DFT results

When a free-standing (110) nanofilm (thickness 1 nm) of CoAl (Pm3̄m, cubic) (conduction along [001] at 300 K, 5 atomic planes thick) is calculated with GGA-PBEsol (remark: not checked against measurements), the ballistic conductance per unit width G/W is 10.4 G₀/nm, the ballistic conductance per unit cross-sectional area is 0.807 ×10¹⁵ S/m², the conductance per unit cross section relative to bulk in the ballistic limit is 1.66 and the electrical conductivity normalized to the bulk value for the same constant relaxation time is 1.28.

We ran PBEsol on rescaled r2SCAN geometries on a free-standing (111) nanofilm (thickness 0.47 nm) of Al₃Sc (Pm3̄m, cubic) (conduction along [101̄] at 300 K, 2 atomic planes thick) (remark: not checked against measurements) and found that its ballistic conductance per unit width G/W is 5.17 G₀/nm, its ballistic conductance per unit cross-sectional area is 0.852 ×10¹⁵ S/m², its conductance per unit cross section relative to bulk in the ballistic limit is 1.48 and its electrical conductivity normalized to the bulk value for the same constant relaxation time is 0.730.

When a free-standing (001) nanofilm (thickness 0.35 nm) of Ni₂Si (Pnma, orthorhombic) (6 atomic layers thick, terminated on each side by Ni 0.64 Å above the next Si plane before relaxation, current in the [010] direction at 300 K) is calculated with RPBE on rescaled r2SCAN geometries (remark: not checked against measurements), the G_ball/W (ΔEF = -0.2 eV) is 4.23 G₀/nm, the G_ball/W (ΔEF = -0.1 eV) is 5.39 G₀/nm, the G_ball/W (ΔEF = +0.1 eV) is 5.26 G₀/nm and the G_ball/W (ΔEF = +0.2 eV) is 5.14 G₀/nm.

When a free-standing (111) nanofilm (thickness 0.78 nm) of RuAl (Pm3̄m, cubic) (9 atomic planes, Al termination on each side, ordered N adsorption on the top surface at 6.5 atoms nm⁻², [12̄1] transport at 300 K) is calculated with r²SCAN (remark: not checked against measurements; the adsorbed layer is unstable against desorbing as molecules), the G_ball/W (ΔEF = -0.2 eV) is 5.58 G₀/nm, the G_ball/W (ΔEF = -0.1 eV) is 4.87 G₀/nm, the G_ball/W (ΔEF = +0.1 eV) is 4.03 G₀/nm and the G_ball/W (ΔEF = +0.2 eV) is 4.21 G₀/nm.

When a free-standing (101̄0) nanofilm (thickness 0.84 nm) of MoP (P6̄m2, hexagonal) (thickness: 6 atomic layers, non-equivalent faces, top termination: P, top-side adsorbate: H (ordered, 9.7 atoms/nm²), T = 300 K, J ∥ [12̄10]) is calculated with PBEsol on rescaled r2SCAN geometries (remark: not checked against measurements), the G_ball/W (ΔEF = -0.2 eV) is 6.17 G₀/nm, the G_ball/W (ΔEF = -0.1 eV) is 6.22 G₀/nm, the G_ball/W (ΔEF = +0.1 eV) is 7.98 G₀/nm and the G_ball/W (ΔEF = +0.2 eV) is 7.08 G₀/nm.

When a free-standing 0.63 nm thick (100) film of Mo (Im-3m) (4 atomic layers, with 10.1 Cl atoms/nm² adsorbed in an ordered layer on the top face, 300 K, current along [011]) is calculated with RPBE on rescaled r2SCAN geometries (remark: not checked against measurements; the adsorbed atoms are so close that they probably repel and overlap), the G_ball/W (ΔEF = -0.2 eV) is 7.64 G₀/nm, the G_ball/W (ΔEF = -0.1 eV) is 6.17 G₀/nm, the G_ball/W (ΔEF = +0.1 eV) is 6.86 G₀/nm and the G_ball/W (ΔEF = +0.2 eV) is 7.47 G₀/nm.

We ran PBEsol on rescaled r2SCAN geometries on a free-standing 1.82 nm thick (110) film of NiAl (Pm-3m) (9 atomic layers, with 8.6 H atoms/nm² adsorbed in an ordered layer on the top face, 300 K, current along [1-10]) (remark: not checked against measurements) and found that its G_ball/W (ΔEF = -0.2 eV) is 15.8 G₀/nm, its G_ball/W (ΔEF = -0.1 eV) is 16.2 G₀/nm, its G_ball/W (ΔEF = +0.1 eV) is 17.9 G₀/nm and its G_ball/W (ΔEF = +0.2 eV) is 18.2 G₀/nm.

When a free-standing (110) nanofilm (thickness 3.03 nm) of Cu (Fm3̄m, cubic) (conduction along [001] at 300 K, 24 atomic planes thick) is calculated with PBEsol on rescaled r2SCAN geometries (remark: not checked against measurements), the ballistic conductance per unit width G/W is 36.1 G₀/nm, the ballistic conductance per unit cross-sectional area is 0.924 ×10¹⁵ S/m², the conductance per unit cross section relative to bulk in the ballistic limit is 0.826 and the electrical conductivity normalized to the bulk value for the same constant relaxation time is 0.741.

We ran PBEsol on rescaled r2SCAN geometries on a free-standing (100) nanofilm (thickness 0.67 nm) of Mo₃Si (Pm3̄n, cubic) (5 atomic layers thick, two Mo/Si-terminated surfaces, T = 300 K, current parallel to the more resistive in-plane <100> axis) (remark: not checked against measurements) and found that its ballistic conductance per unit width G/W is 6.64 G₀/nm, its ballistic conductance per unit cross-sectional area is 0.770 ×10¹⁵ S/m², its conductance per unit cross section relative to bulk in the ballistic limit is 0.950 and its electrical conductivity normalized to the bulk value for the same constant relaxation time is 0.713.

We ran RPBE on rescaled r2SCAN geometries on a free-standing (100) nanofilm (thickness 0.74 nm) of RhAl (Pm3̄m, cubic) (5 atomic layers thick, Al-terminated top and bottom, current in the [010] direction at 300 K) (remark: not checked against measurements; functionals differ widely on its moments) and found that its G_ball/W (ΔEF = -0.2 eV) is 5.70 G₀/nm, its G_ball/W (ΔEF = -0.1 eV) is 7.11 G₀/nm, its G_ball/W (ΔEF = +0.1 eV) is 8.05 G₀/nm and its G_ball/W (ΔEF = +0.2 eV) is 10.0 G₀/nm.

We ran r²SCAN on a free-standing (110) nanofilm (thickness 0.21 nm) of IrAl (Pm3̄m, cubic) (1 atom thick, at 300 K, current in the [001] direction) (remark: not checked against measurements; magnetic here, unlike the bulk, perhaps spuriously) and found that its G_ball/W (ΔEF = -0.2 eV) is 3.97 G₀/nm, its G_ball/W (ΔEF = -0.1 eV) is 3.96 G₀/nm, its G_ball/W (ΔEF = +0.1 eV) is 3.86 G₀/nm and its G_ball/W (ΔEF = +0.2 eV) is 3.78 G₀/nm.

We ran r²SCAN on a free-standing (112̄0) nanofilm (thickness 0.27 nm) of Ru (P6₃/mmc, hexagonal) (conduction along [11̄00] at 300 K, 2 atomic planes thick) (remark: not checked against measurements; magnetic here, unlike the bulk, perhaps spuriously; functionals differ widely on its moments) and found that its ballistic conductance per unit width G/W is 3.76 G₀/nm, its ballistic conductance per unit cross-sectional area is 1.07 ×10¹⁵ S/m², its conductance per unit cross section relative to bulk in the ballistic limit is 0.764, its electrical conductivity normalized to the bulk value for the same constant relaxation time is 0.358 and its percentage of ballistic conductance carried by majority-spin electrons is 33 %.

We ran PBEsol + non-self-consistent spin-orbit coupling on rescaled r2SCAN geometries on a free-standing (110) nanofilm (thickness 0.67 nm) of W (Im3̄m, cubic) (3 atomic layers thick, top surface covered by an ordered chlorine overlayer at 7 atoms nm⁻², T = 300 K, current ∥ [001]) (remark: not checked against measurements; the adsorbed atoms are so close that they probably repel and overlap) and found that its G_ball/W (ΔEF = -0.2 eV) is 7.79 G₀/nm, its G_ball/W (ΔEF = -0.1 eV) is 7.41 G₀/nm, its G_ball/W (ΔEF = +0.1 eV) is 7.29 G₀/nm and its G_ball/W (ΔEF = +0.2 eV) is 7.69 G₀/nm.

We ran PBEsol on rescaled r2SCAN geometries on a free-standing 0.35 nm thick (10-10) film of VSi2 (P6222) (5 atomic layers, both faces Si-terminated and cut 0.64 Å above the next Si layer, 300 K, current along [0001]) (remark: not checked against measurements; functionals differ widely on its moments) and found that its ballistic conductance per unit width G/W is 2.24 G₀/nm, its ballistic conductance per unit cross-sectional area is 0.499 ×10¹⁵ S/m², its conductance per unit cross section relative to bulk in the ballistic limit is 1.14 and its electrical conductivity normalized to the bulk value for the same constant relaxation time is 1.53.

When a free-standing 1.24 nm thick (100) film of CoSi2 (Fm-3m) (9 atomic layers, both faces Si-terminated, with 7.1 N atoms/nm² adsorbed in an ordered layer on the top face, 300 K, current along [001]) is calculated with r²SCAN (remark: not checked against measurements), the G_ball/W (ΔEF = -0.2 eV) is 10.1 G₀/nm, the G_ball/W (ΔEF = -0.1 eV) is 9.85 G₀/nm, the G_ball/W (ΔEF = +0.1 eV) is 9.23 G₀/nm and the G_ball/W (ΔEF = +0.2 eV) is 9.61 G₀/nm.

When a free-standing (112) nanofilm (thickness 1.09 nm) of TaP (I4₁md, tetragonal) (thickness: 10 atomic layers, surfaces: nonequivalent, top termination: Ta, temperature: 300 K, current direction: [11̄0]) is calculated with RPBE on rescaled r2SCAN geometries (remark: not checked against measurements; functionals differ widely on its moments), the ballistic conductance per unit width G/W is 3.42 G₀/nm, the ballistic conductance per unit cross-sectional area is 0.242 ×10¹⁵ S/m², the conductance per unit cross section relative to bulk in the ballistic limit is 4.53, the electrical conductivity normalized to the bulk value for the same constant relaxation time is 1.75 and the percentage of ballistic conductance carried by majority-spin electrons is 48 %.

When a free-standing (111) nanofilm (thickness 0.5 nm) of TiSi₂ (Fddd, orthorhombic) (cell axes a, b, c in order of increasing length, atomic layers: 8, termination: Si on both faces, unrelaxed outermost Si–Si interlayer spacing: 0.28 Å, temperature: 300 K, transport direction: [101̄]) is calculated with RPBE on rescaled r2SCAN geometries (remark: not checked against measurements; partly reconstructed from the ideal cut), the G_ball/W (ΔEF = -0.2 eV) is 3.34 G₀/nm, the G_ball/W (ΔEF = -0.1 eV) is 3.10 G₀/nm, the G_ball/W (ΔEF = +0.1 eV) is 2.96 G₀/nm and the G_ball/W (ΔEF = +0.2 eV) is 2.74 G₀/nm.

We ran PBEsol on rescaled r2SCAN geometries on a free-standing (111) nanofilm (thickness 4.97 nm) of NiSi₂ (Fm3̄m, cubic) (48 atomic layers thick, terminated on each side by Si 0.78 Å above the next Ni plane before relaxation, current in the [101̄] direction at 300 K) (remark: not checked against measurements) and found that its G_ball/W (ΔEF = -0.2 eV) is 28.1 G₀/nm, its G_ball/W (ΔEF = -0.1 eV) is 30.3 G₀/nm, its G_ball/W (ΔEF = +0.1 eV) is 33.0 G₀/nm and its G_ball/W (ΔEF = +0.2 eV) is 35.4 G₀/nm.

When a free-standing 0.78 nm thick (001) film of MoSi2 (I4/mmm) (6 atomic layers, both faces Si-terminated and cut 1.29 Å above the next Mo layer, 300 K, current along [010]) is calculated with RPBE on rescaled r2SCAN geometries (remark: not checked against measurements; very sensitive to the Fermi level), the G_ball/W (ΔEF = -0.2 eV) is 7.94 G₀/nm, the G_ball/W (ΔEF = -0.1 eV) is 5.41 G₀/nm, the G_ball/W (ΔEF = +0.1 eV) is 5.60 G₀/nm and the G_ball/W (ΔEF = +0.2 eV) is 7.06 G₀/nm.

We ran GGA-PBEsol on a free-standing (100) nanofilm (thickness 0.39 nm) of Pt (Fm3̄m, cubic) (conduction along [001] at 300 K, 2 atomic planes thick) (remark: not checked against measurements) and found that its G_ball/W (ΔEF = -0.2 eV) is 6.00 G₀/nm, its G_ball/W (ΔEF = -0.1 eV) is 6.79 G₀/nm, its G_ball/W (ΔEF = +0.1 eV) is 9.16 G₀/nm and its G_ball/W (ΔEF = +0.2 eV) is 9.00 G₀/nm.

We ran PBEsol + non-self-consistent spin-orbit coupling on rescaled r2SCAN geometries on a free-standing (110) nanofilm (thickness 0.34 nm) of PtAl (P2₁3, cubic) (6 atomic layers thick, Al outermost and Al/Pt second on each side, 0.65 Å apart before relaxation, current in the [11̄0] direction at 300 K) (remark: not checked against measurements) and found that its G_ball/W (ΔEF = -0.2 eV) is 2.01 G₀/nm, its G_ball/W (ΔEF = -0.1 eV) is 2.05 G₀/nm, its G_ball/W (ΔEF = +0.1 eV) is 2.54 G₀/nm and its G_ball/W (ΔEF = +0.2 eV) is 2.49 G₀/nm.

When a free-standing 0.67 nm thick (111) film of Ir (Fm-3m) (3 atomic layers, 300 K, current along [10-1]) is calculated with PBEsol on rescaled r2SCAN geometries (remark: not checked against measurements), the G_ball/W (ΔEF = -0.2 eV) is 18.7 G₀/nm, the G_ball/W (ΔEF = -0.1 eV) is 18.4 G₀/nm, the G_ball/W (ΔEF = +0.1 eV) is 17.9 G₀/nm and the G_ball/W (ΔEF = +0.2 eV) is 17.4 G₀/nm.

When a free-standing (110) nanofilm (thickness 2.35 nm) of Nb (Im3̄m, cubic) (conduction along [001] at 300 K, 10 atomic planes thick) is calculated with PBEsol + non-self-consistent spin-orbit coupling on rescaled r2SCAN geometries (remark: not checked against measurements), the G_ball/W (ΔEF = -0.2 eV) is 57.0 G₀/nm, the G_ball/W (ΔEF = -0.1 eV) is 54.7 G₀/nm, the G_ball/W (ΔEF = +0.1 eV) is 48.8 G₀/nm and the G_ball/W (ΔEF = +0.2 eV) is 45.1 G₀/nm.

When a free-standing (110) nanofilm (thickness 1.75 nm) of Rh (Fm3̄m, cubic) (conduction along [11̄0] at 300 K, 13 atomic planes thick) is calculated with PBEsol on rescaled r2SCAN geometries (remark: not checked against measurements; functionals differ widely on its moments), the ballistic conductance per unit width G/W is 37.6 G₀/nm, the ballistic conductance per unit cross-sectional area is 1.68 ×10¹⁵ S/m², the conductance per unit cross section relative to bulk in the ballistic limit is 0.721 and the electrical conductivity normalized to the bulk value for the same constant relaxation time is 0.564.